DFT results

monoclinic Sn₃Ge₇Si₂ (Cm), (010) biaxial strain, ε = -1%
functional: DFT (PBEsol)
density of states within about 0.4 eV of the Fermi level: 0.123 states/eV per atom
energy relative to the unstrained cell: 2.202 meV/atom
mean in-plane stress, positive in tension: -1.368 GPa

tetragonal YLiO₂ (P4/nmm)
functional: rev-vdW-DF2
formation energy: -3.02 eV/atom